Computed values

Crystal; Space group; Case; Theory; Remark; Result
β-FeB₄O₇; -; Ge_{B} center (site 2 of 2), on 1 of 16 sublattice sites; vdW-DF2; -; "net spin magnetization integrated over the cell 15 Bohr magnetons; largest single-site spin moment (m_max) 3.408 Bohr magnetons"
AuPd₂InSn₂; -; (10-10) slab, approximately 12 Å thick, indexed in the unit cell of the ordered structure; vdW-DF2; -; mean density of states in a window of roughly ±0.2 eV centred on EF 0.375 states/eV per atom
Cu2ZnSnS4; I-4; Au substituting for Sn, 1 in 4; rev-vdW-DF2; doubtful: it includes the strain energy of another functional's geometry; ΔE_sub 1.62 eV
Y2RhNiAl; Imm2; (100) surface, 6.2 Å film; PET-OMat-S (machine-learned potential); -; surface energy σ 1.32 J/m²
ordered Zr₀.₅Ti₁.₅VC₃; #12; -; r²SCAN+D3(BJ)-ATM+SOC; doubtful: it includes the strain energy of another functional's geometry; E_f -0.85 eV atom⁻¹
Sc₂Pd₃Sn₂; #160; (11-20) surface plane, 9.1 Å thick film; DFT-PBEsol; -; workfunction 3.99 eV
SrRhZnIn; #160; (11-20) surface plane, 4.4 Å thick film; r²SCAN+D3(BJ); -; surface energy σ 0.97 J/m²
Mg3HfNi4; P4/mmm; (110) surface, 6.5 Å film; DFT (r2SCAN); -; workfunction 4.15 eV